First-principles data

r²SCAN-D4//ωB97X-D3(BJ) gives the product complex of the gas-phase silylation Hf(N(CH3)2)4 + SiH4 → Hf(N(CH3)2)3(SiH3) + HN(CH3)2 (singlet) (remark: not checked against measurements) an enthalpy relative to the separated reactants at 298 K of 17.9 kJ/mol. PBE0-D3(BJ)//ωB97X-D3(BJ) gives the product complex of the gas-phase ligand exchange Al(CH3)2Cl + SiH2Cl2 → AlH(CH3)Cl + SiHCl2CH3 (singlet) (remark: not checked against measurements) an enthalpy relative to the separated reactants at 298 K of -50.7 kJ/mol. r²SCAN-D4//ωB97X-D3(BJ) predicts that the reactant complex of the gas-phase reaction Mo(MeCp)(CO)(NO) + HOSiH2OSiH2OH → MoH(OSiH2OSiH2OH)(MeCp)(CO)(NO) (singlet; second reactant: a molecular model of a pair of neighbouring silanols; surface modeled: silica) (remark: not checked against measurements) has an enthalpy relative to the separated reactants at 298 K of -175.2 kJ/mol. PBE0-D3(BJ)//ωB97X-D3(BJ) gives the reactant complex of the gas-phase reaction MoO2Br2 + SiF(OH)(OSiH3)2 → MoO2(OSiF(OSiH3)2)Br + HBr (singlet; second reactant: a molecular model of a silanol beside a fluoride; surface modeled: silica) (remark: not checked against measurements) an enthalpy relative to the separated reactants at 298 K of -39.5 kJ/mol. PBE0-D3(BJ)//ωB97X-D3(BJ) predicts that the product complex of the gas-phase abstraction MoBr4 + H → MoBr3 + HBr (quartet) (remark: not checked against measurements) has an enthalpy relative to the separated reactants at 298 K of -91.4 kJ/mol. r²SCAN-D4//ωB97X-D3(BJ) gives the reactant complex of the gas-phase protolysis MoOF4 + HN(CH3)2 → MoO(N(CH3)2)F3 + HF (singlet) (remark: not checked against measurements) an enthalpy relative to the separated reactants at 298 K of -106.3 kJ/mol. PW6B95-D3(BJ)//ωB97X-D3(BJ) predicts that the product complex of the gas-phase ligand exchange TiCpCl3 + Al(CH3)3 → Ti(CH3)CpCl2 + Al(CH3)2Cl (singlet) (remark: not checked against measurements) has an enthalpy relative to the separated reactants at 298 K of -77.6 kJ/mol. PW6B95-D3(BJ)//ωB97X-D3(BJ) predicts that the reactant complex of the gas-phase reaction HfCp2Cl2 + C6H5OH → Hf(OC6H5)Cp2Cl + HCl (singlet; second reactant: a molecular model of a phenolic hydroxyl; surface modeled: an oxidised carbon mask, or a resist) (remark: not checked against measurements) has an enthalpy relative to the separated reactants at 298 K of -36.1 kJ/mol.